Calculated properties

* In4Al3P2Sb5 (R3m, rhombohedral): MACE-MPA-0 (machine-learned potential) frequency of the lowest Γ-point optical mode (negative values denote imaginary frequencies) 22.30 cm^-1
* AgY2AsTe2 (I-4m2, tetragonal): PET-MAD-S 1.6 (machine-learned potential) arithmetic mean of the Voigt and Reuss shear moduli 6.57 GPa, polycrystalline Young's modulus (Hill) 18.73 GPa, elastic tensor component C11 58.60 GPa, elastic tensor component C12 33.26 GPa, elastic tensor component C13 39.66 GPa, elastic tensor component C33 43.53 GPa
* half-Heusler NbFeBi: TASK direction-averaged hole mass m_h (harmonic mean) 0.985 m_e
* InGaB2N4 (I-42m, tetragonal), +1.6% biaxial strain in the (110) plane, other dimensions held: r²SCAN+rVV10 computed band gap 2.0 eV
* In4Sb3Bi (P-43m, cubic): MACE-MPA-0 (machine-learned potential) (remark: without LO-TO splitting) highest Γ-point phonon frequency 168 cm^-1
* MgVO2 (C2/m, monoclinic), -1% uniaxial strain along [100]: mBJ largest on-site spin moment 2.593 Bohr magnetons
* LiBaBi (P4/nmm, tetragonal): r2SCAN computed band gap 0.5 eV
* Fe3Ir4Ga (P4/mmm, tetragonal): SevenNet-0 (machine-learned potential) (remark: doubtful: it relaxed to a cell whose proportions differ from the given one's by over 8%; without LO-TO splitting) highest Γ-point phonon frequency 255 cm^-1